RPBE-D3(0) on r2SCAN+rVV10 geometries predicts that an isolated fluorine atom on freestanding graphene with a one-ring, six-atom nanopore whose 6 rim carbons are replaced by nitrogen (remark: barely checked against measurements) has an adsorption energy at the most favorable site (isolated-atom reference, positive if exothermic) of 1.49 eV, a deepest-site energy with respect to half a F2 molecule of -0.52 eV and an energy relative to an adatom on the pristine sheet, at its deepest site of 0.04 eV.
HSE06-D3(BJ) on r2SCAN+rVV10 geometries predicts that single F atom on free-standing 1H-MoS2 (monolayer), two S vacancies, one per face, at the shortest possible distance (remark: barely checked against measurements) has an adsorption energy at the most favorable site (isolated-atom reference, positive if exothermic) of 4.50 eV, a deepest-site energy with respect to half a F2 molecule of -3.75 eV and an energy relative to an adatom on the pristine sheet, at its deepest site of -3.37 eV.
r²SCAN predicts that the chlorine-fluorine complex with each atom occupying its own ruthenium vacancy in an off-centre position in Ru (ruthenium) in P63/mmc (96-site supercell, 2.56 Å apart, on lattice sites 2.65 Å apart, sharing no host neighbours, Cl beside 4 Ru, F beside 3 Ru) (remark: this method missed its lab check on indium's pairs in Cu and Ag; may include binding to the vacancies beside the guests) has an Eb (positive if bound) of 1.488 eV.
HSE06+rVV10 on r2SCAN+rVV10 geometries predicts that one strontium atom on an unsupported 1H-MoSe2 monolayer with two neighbouring columns of selenium removed (remark: the same calculation in r2SCAN+rVV10 missed its lab check) has an adsorption energy at the most stable site, relative to the isolated atom (positive = bound) of 4.45 eV, a ΔETS for atom permeation, referenced to the gas-phase atom of -4.03 eV, an energy at the most stable site relative to an adatom on the pristine sheet of -3.14 eV and an ETS for penetration vs. adatom on the pristine sheet of -2.72 eV.
r²SCAN predicts that the C_i-H_i defect pair in Co (cobalt) in Fm-3m (108-site supercell, 3.56 Å apart, sharing 1 host neighbour, C beside 6 Co, H beside 6 Co) (remark: not checked against measurements; r2SCAN overstates cobalt's moment) has an Eb (positive if bound) of 0.077 eV.
RPBE on rescaled r2SCAN geometries gives the Ge_Cu-O_i pair in Cu (copper) in Fm-3m (108-site supercell, 3.23 Å apart, sharing 3 host neighbours, O beside 6 Cu) (remark: not checked against measurements; may not be converged with the k-mesh) an Eb (positive if bound) of 0.017 eV.
HSE06+rVV10 on r2SCAN+rVV10 geometries gives one Ta atom adsorbed on 2% biaxially tensile-strained free-standing monolayer h-BN with a single B vacancy (remark: the same calculation in r2SCAN+rVV10 missed its lab check) an adsorption energy at the most stable site, relative to the isolated atom (positive = bound) of 12.12 eV, a ΔETS for atom permeation, referenced to the gas-phase atom of -11.48 eV, an energy at the most stable site relative to an adatom on the pristine sheet of -11.31 eV and an ETS for penetration vs. adatom on the pristine sheet of -10.66 eV.
HSE06-D3(BJ) on r2SCAN+rVV10 geometries predicts that single N atom on free-standing 1H-MoS2 (monolayer), two S vacancies, one per face, at the shortest possible distance (remark: barely checked against measurements) has an adsorption energy at the most favorable site (isolated-atom reference, positive if exothermic) of 6.94 eV, a deepest-site energy with respect to half a N2 molecule of -2.07 eV and an energy relative to an adatom on the pristine sheet, at its deepest site of -5.90 eV.